Crystal & Space group & System & Theory & Remark & Result \\
\hline
benzotriazole adsorbed on bare Ge(100), with buckled dimers (p(2×2)) & - & coverage 0.78 per nm², intact & HSE06-D3//r2SCAN+rVV10 & the same calculation in r2SCAN+rVV10 missed its lab check & adsorbate binding energy E$_{b}$ (more negative = stronger binding) -1.50 eV \\
GeF$_{3}$(OH$_{2}$) + F⁺ + 2e⁻ channel in the electron ionization of gas-phase GeF$_{4}$(OH$_{2}$) & - & - & ωB97M-V//ωB97X-D3(BJ) & not checked against measurements & thermochemical onset at 0 K 22.57 eV \\
amorphous 1:3:2 indium-gallium-zinc oxide & - & O atom (bonded to 1 In, 2 Ga and 1 Zn; 3.75 Å from the defect) at interstitial H (charge +1; as a hydroxyl; nearest metals Zn at 2.4 Å, Zn at 2.5 Å, Ga at 2.6 Å, Zn at 2.7 Å and In at 2.7 Å) & HSE06 on r2SCAN geometries & such values missed their lab check; a learned potential made the glass & ¹⁷O NMR quadrupolar coupling parameter C_Q -1.74 MHz \\
diamond cubic Si & - & C$_{Si}$–V$_{Si}$ center, most stable geometry for each charge state & HSE06 hybrid DFT & - & ΔE^f (q = -1, E$_{F}$ = E$_{v}$, hydrostatic, ΔV/V$_{0}$ = -1.5%) -316 meV; ΔE^f (q = -1, E$_{F}$ = E$_{v}$, hydrostatic, ΔV/V$_{0}$ = +1.5%) 284 meV; change in defect formation energy at -2% biaxial strain in the (001) plane, most favorable orientation, charge state -1, Fermi level at the VBM -903 meV; change in defect formation energy at +2% biaxial strain in the (001) plane, most favorable orientation, charge state -1, Fermi level at the VBM 158 meV; E$_{form}$(ε = -1%) − E$_{form}$(ε = 0), uniaxial σ ∥ [110], q = -1, E$_{F}$ = E$_{V}$, lowest-energy orientation -391 meV; E$_{form}$(ε = +1%) − E$_{form}$(ε = 0), uniaxial σ ∥ [110], q = -1, E$_{F}$ = E$_{V}$, lowest-energy orientation -24 meV \\
amorphous InGaZnO4 of low density (4.75 g/cm³) & - & O atom (neighbours Ga at 1.94 Å (which has 4 O), In at 2.10 Å (4 O), In at 2.11 Å (5 O); 3.02 Å from the defect) at an O vacancy (charge +1; the missing O was bonded to 3 In; nearest metals In at 1.8 Å, In at 2.0 Å, In at 2.2 Å, Zn at 3.2 Å and Zn at 3.4 Å) & r2SCAN meta-GGA & not checked against measurements; a learned potential made the glass; this form is never the stable one in HSE06 & isotropic ¹⁷O hyperfine constant a$_{iso}$ -65.9 MHz; smallest-magnitude principal value of the ¹⁷O hyperfine tensor -53.6 MHz; ¹⁷O hyperfine principal value (intermediate in magnitude) -54.1 MHz; largest-magnitude principal component of the oxygen-17 hyperfine interaction -89.8 MHz \\
clean (110) surface of AlAs & - & reaction Ga (adatom) + Al (top layer) → Ga (top layer) + Al (adatom) (incorporation of an adatom), surface cell area 1.36 nm² & r2SCAN+rVV10 & - & mean bond length ⟨d(Ga–host)⟩ for Ga in the first surface layer 2.49 Å \\
(010) facet of YF$_{3}$ & - & ligand transfer F* + SiCl4 → Cl* + SiFCl3, which hands Cl to a top Y atom (originally bonded to 8 F), surface unit cell of 1.66 nm² & transition-state theory on rev-vdW-DF2//r2SCAN+rVV10 & r2SCAN+rVV10 missed its lab check on barriers & log10 of the pseudo-first-order rate constant in s⁻¹ per free site, from the gas at 1 Torr and 150 °C -4.7; log10 of the pseudo-first-order rate constant in s⁻¹ per free site, from the gas at 1 Torr and 250 °C -3.6; log10 of the pseudo-first-order rate constant in s⁻¹ per free site, from the gas at 1 Torr and 350 °C -2.8; log10 of the rate coefficient in s⁻¹ for crossing the activation barrier from the adsorbed state, 150 °C 2.4; log10 of the rate coefficient in s⁻¹ for crossing the activation barrier from the adsorbed state, 250 °C 4.3; log10 of the rate coefficient in s⁻¹ for crossing the activation barrier from the adsorbed state, 350 °C 5.5 \\
alpha-quartz SiO2 & P3221 & Fe on Si's site, net spin 5 μB at charge -1 and 4 μB at charge -2 & HISS & such values missed their lab check & PL FWHM (0 K, hole capture, initial charge -2) 0.66 eV \\
interstitial O near the a-HfO$_{2}$/a-In$_{3}$GaZn$_{2}$O$_{8}$ interface & - & charge-dependent bonding (+2: 2 Hf + 1 O, -2: 3 Hf), 5.9 Å within a-HfO$_{2}$ from interface 1 & HSE06 hybrid DFT & one site in one model; this method missed its lab check & isotropic HFCC (17O) of the atom with the largest spin population, charge state +1 -67.3 MHz \\
normal spinel MgAl$_{2}$O$_{4}$ & - & point defect Co$_{Mg}$, under the most favourable growth conditions for the dopant, Δμ_Co = 0 eV and Δμ_Mg = -3.64 eV relative to the elemental phases & r2SCAN with HSE06 band edges & not checked against measurements & ΔE$_{f}$(q = +2) with the Fermi energy at the VBM -3.31 eV; ΔE$_{f}$(q = +1) with the Fermi energy at the VBM -2.33 eV; ΔE$_{f}$(q = 0) with the Fermi energy at the VBM -0.01 eV; ΔE$_{f}$(q = -1) with the Fermi energy at the VBM 6.46 eV; defect formation energy at mid-gap -0.01 eV \\
gas-phase reaction GaCl2(NiPr2) → GaCl2 + NiPr2 & - & - & a collision-limit estimate on PBE0-D3(BJ) & not checked against measurements & upper-limit estimate of log10(k$_{∞}$ / s⁻¹) at T = 200 °C -12.0; upper-limit estimate of log10(k$_{∞}$ / s⁻¹) at T = 300 °C -6.4; upper-limit estimate of log10(k$_{∞}$ / s⁻¹) at T = 400 °C -2.4 \\
[TaF$_{5}$(OH)]⁻(aq) & - & geometry: octahedral, multiplicity: 1 & B3LYP-D4/C-PCM with 12 explicit outer waters & - & average Ta–F bond length 1.951 Å; d$_{avg}$(Ta–OH) 1.879 Å; no. of H-bonds donated to outer H₂O 1; count of accepted hydrogen bonds from outer-sphere water 4 \\
gas-phase dissociation GeMe3(NCO) → GeMe2(NCO) + CH3 & - & - & PBE0-D3(BJ)//ωB97X-D3(BJ) & not checked against measurements & bond dissociation energy at 0 K 3.32 eV \\
amorphous Al2O3 between TiN(001) electrodes with 5.2 more O per nm² & - & O atom (bonded to 2 Al at 1.80 to 1.82 Å and 1 Ti at 1.91 Å; 2.5 Å from the defect's centre; 1.8 Å into the amorphous Al2O3 from the electrode's outer plane) at an O vacancy (1.9 Å into the amorphous Al2O3 from the electrode's outer plane) in a stack & PBEsol ΔSCF on r2SCAN geometries & atoms' shifts narrowly missed their lab check; one small model of the interface; the stack has a lower, rebuilt form; the shift's zero is unsure by a few tenths of an eV & O 1s XPS peak shift toward higher binding energy relative to the mean line of defect-free a-Al$_{2}$O$_{3}$ at 3–5.5 Å from the metal -0.24 eV; initial-state contribution to the O 1s core-level shift relative to the average line 3 to 5.5 Å from the metal in defect-free amorphous Al$_{2}$O$_{3}$ 0.57 eV; final-state relaxation contribution to the O 1s BE shift relative to the average for atoms 3 to 5.5 Å from the metal in pristine amorphous Al$_{2}$O$_{3}$ -0.81 eV \\
gas-phase reaction TeMe(NHtBu) → TeMe + NHtBu & - & - & PBE0-D3(BJ) & not checked against measurements; spin-orbit coupling is treated only roughly & DH_298 (bond dissociation enthalpy) 194.5 kJ/mol; reaction entropy at 298 K and 1 bar 172 J/(mol K) \\
In-Zn-O in the amorphous phase (In:Zn at. ratio 1:3) & - & Zn atom (neighbours O at 1.89, 1.90 and 1.95 Å; H at 1.74 Å; nearest metal Zn at 2.70 Å; 1.74 Å from the defect) at interstitial H (charge 0; as H on metal; nearest metals Zn at 1.7 Å, Zn at 1.9 Å, In at 2.1 Å, In at 2.7 Å and Zn at 3.1 Å) & r2SCAN meta-GGA & a learned potential made the glass; the structure isn't a minimum in HSE06; the isotropic part lacks core polarization; this form is never the stable one in HSE06 & ⁶⁷Zn isotropic hyperfine parameter A$_{iso}$ -30.9 MHz; principal ⁶⁷Zn HFCC (smallest in magnitude) -15.7 MHz; principal ⁶⁷Zn hyperfine coupling constant of intermediate magnitude -34.2 MHz; largest-magnitude principal component of the zinc-67 hyperfine interaction -42.8 MHz \\
hexagonal La$_{2}$O$_{3}$ & - & vacancy-assisted diffusion of substitutional nitrogen on oxygen sites, path: the lowest for long-range travel within one plane, charge -1 & r2SCAN meta-GGA & not checked against measurements & migration energy barrier 1.72 eV \\
RuAl & Pm-3m & free-standing (111) nanofilm (thickness 1.12 nm), 13 atomic planes, top and bottom surfaces terminated by aluminum & RPBE on rescaled r2SCAN geometries & - & density of states at the Fermi level 1.13 states/(eV atom) \\
Pt3Al & I4/mcm & r2SCAN structure & GGA-PBEsol & the lattice has imaginary phonons at 295 K in one or more functionals & (ρ₀λ)_a, constant mean free path 11.9 ×10⁻¹⁶ Ω m²; ρλ along the c axis at constant λ 15.4 ×10⁻¹⁶ Ω m²; ρλ (constant λ, from direction-averaged σ) 12.9 ×10⁻¹⁶ Ω m² \\
hydroxylated monoclinic-phase HfO$_{2}$(-111) with 2.3 terminal OH/nm² and 2.3 bridging OH/nm², after adsorbing 3.1 HCl/nm² & - & surface unit cell of 1.31 nm² & HSE06//r2SCAN+rVV10 & a rebuilt layer, which a real surface needn't reach & shift of the vacuum level from the unmodified surface, relative to the potential deep in the slab 0.60 eV \\
monoclinic HfO2(010) between Mo(110) electrodes & - & model's 2 Hf atoms bonded to five O and two Mo in the monoclinic HfO2(010) in a stack & PBEsol on r2SCAN geometries & atoms' shifts narrowly missed their lab check; one small model of the interface; the shift's zero is unsure by a few tenths of an eV; the frozen core made Hf's shifts 21% too large in test molecules & average initial-state Hf 4f XPS shift from the mean binding energy in the monoclinic HfO$_{2}$(010) region 3–5.5 Å away from the metal -0.26 eV; minimum Hf 4f initial-state CLS relative to the average binding energy 3 to 5.5 Å from the metal in m-HfO$_{2}$(010) -0.32 eV; upper end of the range of initial-state hafnium 4f XPS shifts from the mean peak position in monoclinic HfO$_{2}$(010) at a distance of 3 to 5.5 Å from the metal -0.20 eV \\
hydroxylated m-ZrO$_{2}$(-111) termination (per nm²: 2.3 terminal OH, 2.3 μ-OH, 2.3 H$_{2}$O) & - & surface Zr atom (bonded to 7 O; 2.7 Å below the surface's top heavy atom; one of 9 alike) & r2SCAN+rVV10 & - & minimum Zr–O bond length 2.03 Å; largest bonded Zr–O distance 2.25 Å \\
ZnTe & F-43m & Ti on Zn's site, in the growth that favours it most, with chemical potentials relative to the elements of -0.75 eV for Ti and -0.08 eV for Zn & r2SCAN+rVV10 with HSE06 band edges & not checked against measurements & ΔE$_{f}$(q = +2) with the Fermi energy at the VBM 0.10 eV; ΔE$_{f}$(q = +1) with the Fermi energy at the VBM 0.28 eV; ΔE$_{f}$(q = 0) with the Fermi energy at the VBM 1.07 eV; ΔE$_{f}$(q = -1) with the Fermi energy at the VBM 3.39 eV; defect formation energy at mid-gap 1.07 eV \\
the reaction Mo(N(CH3)2)2* → Mo(N(CH3)2)* + N(CH3)2* on Si-terminated Mo3Si(110) & - & - & harmonic transition-state theory on RPBE//rev-vdW-DF2 & - & log₁₀ of the forward rate constant k$_{f}$ (s⁻¹) at 200 °C 10.1; log₁₀ of the forward rate constant k$_{f}$ (s⁻¹) at 300 °C 10.7; log₁₀ of the forward rate constant k$_{f}$ (s⁻¹) at 400 °C 11.2; common logarithm of the rate constant of the back reaction in s⁻¹ per site, at 300 °C and unit coverages 13.1 \\
amorphous Ta$_{2}$O$_{5}$ surface bearing 4.7 OH groups per nm² & - & reaction O-[C5H13O2Si]* + Hf(NMe2)4 → O-Hf(NMe2)3* + [C5H13O2Si]NMe2 (Hf(NMe2)4 = tetrakis(dimethylamido)hafnium) at a full inhibitor layer of trimethoxy(propyl)silane (bound by Si(nPr)(OMe)3 + H* → SiC5H13O2* + CH4O; 1.6 per nm²), less one molecule per cell,, surface cell area 1.27 nm², p = 10 Pa & transition-state theory on HSE06-D3(BJ)//r2SCAN+rVV10 & not checked against measurements; from a constrained structure, not a true saddle; one patch of a glass that a learned potential made; other bonds change too; the slab has a lower form; with estimated vibrations & log10(net TOF / s⁻¹) at 150 °C, without competing reactions -15.8; log10(net TOF / s⁻¹) at 250 °C, without competing reactions -14.1; log10(net TOF / s⁻¹) at 350 °C, without competing reactions -12.9 \\
P21/c ZrO$_{2}$ co-doped with 3.12% Ta on the cation sublattice and 1.56% N on the anion sublattice & - & stress-free, Zr$_{31}$TaO$_{63}$N SQS supercell, one configuration & r2SCAN+rVV10 & - & effective coordination number of tantalum 6.5; d$_{mean}$(Ta), bond length 2.061 Å; effective coordination number of zirconium 6.7; d$_{mean}$(Zr), bond length 2.143 Å; effective coordination number of oxygen 3.4; d$_{mean}$(O), bond length 2.140 Å \\
gaseous BMe2(OMe)⁺ & - & doublet, cation of: methoxydimethylborane & ωB97X-D3(BJ) & - & Hirshfeld charge on B 0.34 e; lowest sum of Hirshfeld atomic charges over one CH3 ligand 0.19 e; most positive Hirshfeld ligand charge q(CH3) 0.28 e; Hirshfeld charge on the methoxy ligand 0.19 e; unpaired spin population on boron from Hirshfeld analysis 0.15; Hirshfeld spin population per methyl ligand (minimum value) 0.23 \\
HCN(a) → CN(a) + H(a) on CoAl(110)-Al/Co & - & - & harmonic transition-state theory on RPBE//rev-vdW-DF2 & - & log₁₀ of the forward rate constant k$_{f}$ (s⁻¹) at 200 °C 5.6; log₁₀ of the forward rate constant k$_{f}$ (s⁻¹) at 300 °C 7.0; log₁₀ of the forward rate constant k$_{f}$ (s⁻¹) at 400 °C 8.1; common logarithm of the rate constant of the back reaction in s⁻¹ per site, at 300 °C and unit coverages 4.4; common logarithm of the reaction probability per molecule striking the surface from the gas at 300 °C 0.0 \\
+2 charged peroxide defect (self-trapped holes) in amorphous indium gallium zinc oxide (In:Ga:Zn = 10:1:1) & - & on atoms within a few Å of an O site at the VBM, initially bonded to Zn (1.87 Å), In (2.05 Å) and In (2.32 Å), E$_{F}$ at the CBM, relative to the pristine film & HSE06 (relaxed in HSE06) & a learned potential made the glass; not checked against measurements, and a related check on crystals missed; one site in one model & formation energy at charge +2 2.27 eV \\
the reaction N2H4* → 2 NH2* on Ru(0001) precovered with 1.9 acac per nm² & - & 1.59 nm² cell, acac: acetylacetonate & r2SCAN+rVV10//rev-vdW-DF2 & the same calculation in rev-vdW-DF2 missed its lab check on clean surfaces' barriers; any barrier to entering the layer is left out & E$_{TS}$ relative to the gas-phase reactant -1.75 eV \\
C54 TiSi2 & Fddd & with a the shortest axis and c the longest & TASK & not checked against measurements & (ρ₀λ)_a, constant mean free path 10.8 ×10⁻¹⁶ Ω m²; (ρ₀λ)_b, constant mean free path 12.0 ×10⁻¹⁶ Ω m²; ρλ along the c axis at constant λ 14.0 ×10⁻¹⁶ Ω m²; direction-averaged ρ₀λ product (constant mean free path approximation) 12.2 ×10⁻¹⁶ Ω m² \\
bare NiAl(110) surface & - & Br atom (bonded to Al and 2 Ni of the surface; one of 2 alike) of reacted Br2 (split into 2 × Br (on Al and Ni)), areal coverage of 1.08 per square nanometer & RPBE ΔSCF on r2SCAN+rVV10 geometries & its lab check passed, but had no case like this; other products may be lower & Br 3d5/2 core-level binding energy (CLBE, Fermi-level reference, aligned to one measured peak) 69.34 eV \\